CdHgZnS3 (cadmium mercury zinc sulfide) in P21, (1 0 0) facet, film thickness 18.1 Å by r²SCAN+D3(BJ) -> electron affinity 4.45 eV
Co5NiGa6 intermetallic, (010) slab, ~12 Å thick ({110} of the parent cubic lattice), outermost Co replaced by Rh by PBEsol -> mean distance to the nearest neighbour 2.456 Å, height between the outermost atoms 10.86 Å, distance from a replaced site to the nearest atom of the rest of the film 2.469 Å
Ta4Ru3Al intermetallic in P4/mmm, (1 1 0) facet, film thickness 6.3 Å by PET-OMAD-S (machine-learned potential) -> surface energy 2.36 J/m²
Hf4Ru3Ir intermetallic in I4/mmm, (1 0 0) facet, film thickness 6.8 Å by PBEsol -> surface energy 2.31 J/m²
Mo3S2Te6Ti in Pm by LDA -> density of states within about 0.4 eV of the Fermi level 0.416 states/eV per atom
In2Te3, sheet by r2SCAN (remark: doubtful) -> ionization energy 5.14 eV
Sr6AuN (strontium gold nitride) in C2/m, neutral N monovacancy (V_N), 32-atom cell, chemical potentials of the pure elements by PET-OMat-S (machine-learned potential) -> formation energy 1.54 eV
BaY2O2 (barium yttrium oxide) in I4/mmm by SevenNet-0 (machine-learned potential) (remark: doubtful: it relaxed to a cell whose proportions differ from the given one's by over 8%) -> elastic constant C44 6.18 GPa, Poisson's ratio (Hill average) 0.376
La2BiO2 (lanthanum bismuth oxide) in I4/mmm, Mo at the Bi position (Mo_Bi), substituted fraction x = 1/5 by HSE06 -> substitution energy 3.99 eV
NaSrAs (sodium strontium arsenide) in F-43m, neutral Li interstitial (Li_i), 24-atom cell, chemical potentials of the pure elements by r²SCAN+D4 (remark: doubtful: it includes the strain energy of another functional's geometry) -> formation energy 0.95 eV
NiAs-type SeTi, Zn at the Ti position (Zn_Ti), substituted fraction x = 1/18 by r²SCAN+SOC -> density of states within about 0.4 eV of the Fermi level 0.721 states/eV per atom
Fr2TeS2 in Cmc21, (110) surface, 19.2 Å film by TASK -> electron affinity 1.14 eV
Cd2HgSSe2 in Cmc21 by HISS+SOC -> computed smallest direct gap 1.464 eV
TaAu4 in C2/m, V substituting for Ta, 1 in 6 by PET-OMat-S (machine-learned potential) -> substitution energy -0.31 eV
AuAg2 in Immm, (100) surface, 10.0 Å film by WC (remark: doubtful: it includes the strain energy of another functional's geometry) -> surface energy 1.18 J/m²
In2Al2NP3 in P3m1, (11-20) surface, 5.8 Å film by r²SCAN+D4 -> electron affinity 4.22 eV
ScNi4Ga intermetallic in F-43m, Mn at the Ni position (Mn_Ni), substituted fraction x = 1/16 by HSE06 (remark: doubtful) -> substitution energy -0.62 eV
Ag4Sn2Se5 (silver tin selenide) in R-3m by r2SCAN -> density of states within about 0.4 eV of the Fermi level 0.454 states/eV per atom
BiF3 (bismuth fluoride) in Cmcm, (1 1 0) facet, film thickness 13.7 Å by r2SCAN -> surface energy 0.39 J/m²
FeCo6Ni2 in C2/m by MACE-MPA-0 (machine-learned potential) -> formation energy 0.01 eV per atom
PtAg3 intermetallic in Pm-3m by r2SCAN -> volume 16.7 Å³ per atom
In4SSe3 in Pm, neutral Se monovacancy (V_Se) (site 1 of 3), 32-atom cell, chemical potentials of the pure elements by r²SCAN+D3(BJ) -> formation energy 2.48 eV
VCoAs (vanadium cobalt arsenide) in Pnma, Zr at the vanadium position (Zr_V), substituted fraction x = 1/8 by r2SCAN (remark: doubtful) -> density of states within about 0.4 eV of the Fermi level 0.536 states/eV per atom, spin polarisation near the Fermi level 33.38 %, net spin moment of the cell 6.927 μB, largest spin moment on one atom 1.706 μB
Na2CdSnS4 (sodium cadmium tin sulfide) in I-4, (1 0 0) facet, film thickness 12.9 Å by HSE06 -> ionization energy 6.66 eV
cubic BaZrO3 in Pm-3m, La substituting for Zr, 1 in 8 by optB88-vdW (remark: doubtful: it includes the strain energy of another functional's geometry) -> substitution energy 4.40 eV
PtS4Se2Sn2 in Cm, 2D form, 1L by rVV10 -> cleavage energy 0.39 J/m²
Ta5Mo4Pt intermetallic in P4/mmm, (1 0 1) facet, film thickness 9.5 Å by PET-MAD-S 1.6 (machine-learned potential) -> surface energy 3.22 J/m²
MnFe2Ge (manganese iron germanide), (110) slab, ca. 8 Å thick, outermost iron exchanged for cobalt by r2SCAN -> magnetic moment 1.85 μB per atom
Sr2Pt3AgSn4 intermetallic in P-4m2, Ni at the Pt position (Ni_Pt) (4-fold site), substituted fraction x = 1/12 by PBEsol -> density of states within about 0.4 eV of the Fermi level 0.469 states/eV per atom
ZrNbGa in I4/mmm, (100) surface, 9.6 Å film by r²SCAN+SOC -> work function 3.74 eV
Ba2La2NiO12Te2 in R-3 by PBEsol -> largest spin moment on one atom 1.546 μB
Pt3Se7TaTe in Pm, 2D form, 1L by HSE06+D3(BJ) (remark: doubtful) -> work function 4.66 eV